Calculated properties

At the r²SCAN+rVV10 level, one Nb atom on free-standing monolayer 1T-SnS2 with one S vacancy in the upper face (at its deepest site) (remark: the spin state depends on the k-mesh) shows a Hirshfeld magnetic moment of Nb of 0.19 Bohr magnetons and a net spin magnetization of 1 Bohr magnetons.